GGA-PBE gives orthorhombic Pt₃Zn₃Sn₂ in Pmm2 (+1% biaxial strain parallel to (010)) an electronic DOS in a window of about ±0.2 eV centered on the Fermi energy of 0.358 states/eV per atom.